Relaxed structures from a DFT study of acetic acid adsorbed on bare rutile GeO2(110)

They can include metastable forms and reference structures, such as a clean host or a free molecule. Learned potentials proposed many of the starting structures, and made any amorphous part.

A slab (C2Ge48H4O98), relaxed in r2SCAN+rVV10 with the first 72 atoms held:
152
Lattice="10.6193 0 0 3.3333 10.0826 0 0 0 33" pbc="T T F"
O 6.471 0.84 5
O 8.796 2.521 5
O 11.121 4.201 5
O 2.828 5.881 5
O 5.153 7.562 5
O 7.479 9.242 5
Ge 5.308 0 6.067
Ge 7.633 1.681 6.067
Ge 9.959 3.361 6.067
Ge 12.284 5.041 6.067
Ge 3.99 6.722 6.067
Ge 6.316 8.402 6.067
O 8.778 0.096 6.162
O 4.163 1.584 6.163
O 11.103 1.776 6.162
O 6.489 3.264 6.163
O 2.809 3.457 6.162
O 8.814 4.944 6.163
O 5.135 5.137 6.162
O 11.139 6.625 6.163
O 7.46 6.818 6.162
O 2.846 8.305 6.163
O 9.786 8.498 6.162
O 5.171 9.986 6.163
Ge 10.618 0 6.459
Ge 2.324 1.68 6.459
Ge 4.649 3.361 6.459
Ge 6.975 5.041 6.459
Ge 9.3 6.722 6.459
Ge 11.626 8.402 6.459
O 6.47 0.84 7.44
O 8.796 2.52 7.44
O 11.121 4.2 7.44
O 2.827 5.881 7.44
O 5.153 7.561 7.44
O 7.478 9.242 7.44
O 10.617 0 8.256
O 2.323 1.68 8.256
O 4.649 3.361 8.256
O 6.974 5.041 8.256
O 9.299 6.722 8.256
O 11.625 8.402 8.256
Ge 6.47 0.84 9.282
Ge 8.795 2.52 9.282
Ge 11.121 4.2 9.282
Ge 2.827 5.881 9.282
Ge 5.152 7.561 9.282
Ge 7.478 9.242 9.282
O 8.347 0.692 9.391
O 4.593 0.988 9.39
O 10.672 2.372 9.391
O 6.918 2.668 9.39
O 2.378 4.053 9.391
O 9.244 4.349 9.39
O 4.704 5.733 9.391
O 11.569 6.029 9.39
O 7.029 7.413 9.391
O 3.276 7.71 9.39
O 9.355 9.094 9.391
O 5.601 9.39 9.39
Ge 1.161 0.84 9.512
Ge 3.486 2.52 9.512
Ge 5.811 4.201 9.512
Ge 8.137 5.881 9.512
Ge 10.462 7.562 9.512
Ge 12.788 9.242 9.512
O 10.617 -0.001 10.677
O 2.323 1.68 10.677
O 4.649 3.36 10.677
O 6.974 5.041 10.677
O 9.3 6.721 10.677
O 11.625 8.402 10.677
O 8.799 2.515 11.247
O 11.124 4.199 11.245
O 6.453 0.834 11.252
O 2.843 5.885 11.251
O 5.163 7.576 11.27
O 7.463 9.234 11.27
Ge 7.625 1.674 12.403
Ge 9.956 3.363 12.41
Ge 1.67 5.05 12.399
Ge 4.01 6.736 12.44
Ge 8.623 10.065 12.437
O 8.732 0.147 12.518
O 4.189 1.542 12.547
O 11.069 1.834 12.538
O 6.528 3.208 12.517
O 2.77 3.507 12.535
O 8.855 4.887 12.526
O 5.104 5.181 12.533
O 11.182 6.573 12.523
O 2.872 8.259 12.532
Ge 6.317 8.398 12.5
O 9.755 8.542 12.541
Ge 2.323 1.685 12.622
Ge 4.654 3.363 12.608
Ge 6.976 5.037 12.641
Ge 9.304 6.719 12.639
O 7.433 6.857 12.557
Ge 11.623 8.4 12.643
O 5.201 9.954 12.565
Ge 13.941 10.079 12.608
O 6.476 0.851 13.666
O 8.799 2.516 13.67
O 11.123 4.201 13.665
O 2.816 5.868 13.663
O 5.124 7.548 13.711
O 7.503 9.265 13.708
O 10.552 0.022 14.444
O 2.307 1.733 14.515
O 4.669 3.371 14.453
O 7.001 4.985 14.482
O 9.352 6.679 14.48
O 11.621 8.397 14.494
Ge 6.473 0.846 15.455
Ge 8.802 2.512 15.462
Ge 11.121 4.198 15.453
Ge 2.83 5.875 15.452
O 7.02 7.433 15.517
O 5.603 9.396 15.526
Ge 5.161 7.568 15.617
Ge 7.47 9.227 15.602
Ge 1.113 0.777 15.694
O 4.63 0.973 15.741
Ge 3.557 2.56 15.729
O 4.648 5.754 15.731
O 3.281 7.642 15.738
O 9.341 9.172 15.748
O 8.318 0.743 15.779
O 10.667 2.404 15.763
O 6.963 2.619 15.779
O 2.346 4.071 15.763
O 9.295 4.276 15.789
Ge 8.127 5.908 15.807
O 11.617 5.955 15.791
Ge 5.827 4.229 15.862
Ge 10.451 7.572 15.856
Ge 12.775 9.205 15.863
O 2.324 1.68 16.934
O 4.647 3.354 16.906
O 6.979 5.085 16.922
O 9.269 6.744 16.914
O 11.615 8.392 16.947
O 3.37 10.062 16.885
O 5.405 7.698 17.537
O 7.195 9.116 17.546
H 2.759 1.105 17.579
C 6.344 8.335 18.104
C 6.49 8.134 19.572
H 7.12 7.248 19.694
H 5.524 7.934 20.028
H 6.994 8.979 20.034
